| Formula | Space group | Case | Method | V/N [Å³/atom] |
|---|---|---|---|---|
| Ni6NAsBi2 | Fm-3m | - | r2SCAN | 14.6 |
| tetragonal Cu-Al compound Cu$_{5}$Al$_{4}$ | I4/mmm | -2% uniaxial strain parallel to [100] | MACE-MPA-0 (machine-learned potential) | 13.2 |
| orthorhombic carbon diselenide | Pbcn | - | BEEF-vdW | 38.1 |
| monoclinic sodium barium iron nitride (NaBa$_{2}$Fe$_{2}$N$_{3}$) | C2/c | - | HSE06 | 18.5 |
| In4S4SeTe | C2/m | - | PBEsol | 22.8 |
| tetragonal La-Ni-Ga compound La$_{2}$NiGa$_{10}$ | I4/mmm | - | SOGGA | 18.2 |
| trigonal V$_{3}$Ti$_{3}$CN$_{5}$ | P3m1 | - | PBEsol | 9.0 |
| Sn3SeTe2 | P-3m1 | - | PET-MAD-S 1.6 (machine-learned potential) | 30.8 |